1. C16H18OS [#2]: r2SCAN+rVV10 m*h (28° off [110]) 3.5 m_0, m*h (20° off [1−10]) 5.9 m_0, hole effective mass at 14° from the c axis 30 m_0
2. MgTe [#87]: r2SCAN+rVV10 in-plane (ab) hole effective mass 3.1 m_0, mh* (∥ c) 0.36 m_0
3. BBa3PS7 [#62]: r2SCAN+rVV10 hole effective mass along [010] 0.47 m_0, mh* (∥ c) 10 m_0, effective hole mass parallel to a 18 m_0
4. AgC4NH3I [#2]: r2SCAN+rVV10 hole effective mass at 4° from the a axis 0.90 m_0, hole effective mass at 8° from the b axis 2.4 m_0, effective hole mass along the ab-plane normal 29 m_0
5. YTeCl [Pmmn]: r2SCAN+rVV10 effective hole mass parallel to a 0.23 m_0, hole effective mass along [010] 0.57 m_0, mh* (∥ c) 13 m_0
6. C16H15N3OS [#2]: r2SCAN+rVV10 m*h (25° off [10−1]) 19 m_0, hole effective mass at 10° from the b axis 38 m_0
7. Cl6KSr2Tl [#146]: r2SCAN+rVV10 in-plane (ab) hole effective mass 6.7 m_0, mh* (∥ c) 4.0 m_0
8. C21H17AsO [#4]: r2SCAN+rVV10 hole effective mass at 3° from the c axis 13 m_0, hole effective mass along [010] 43 m_0, effective hole mass along a direction tilted 3° from the normal to the b–c plane 45 m_0
9. O14P5Tb [#14]: r²SCAN hole effective mass along [010] 19 m_0, hole effective mass at 4° from the c axis 22 m_0
10. K2C2 [I41/acd]: r²SCAN in-plane (ab) hole effective mass 9.2 m_0, mh* (∥ c) 7.0 m_0
11. Ba3O9Sb2Sr [#2]: r²SCAN hole effective mass at 8° from the b axis 5.4 m_0, effective hole mass along a direction tilted 13° from the normal to the b–c plane 11 m_0, hole effective mass at 12° from the c axis 24 m_0
12. AsLa3Se6 [#36]: r2SCAN+rVV10 mh* (∥ c) 0.56 m_0, hole effective mass along [010] 2.0 m_0, effective hole mass parallel to a 2.0 m_0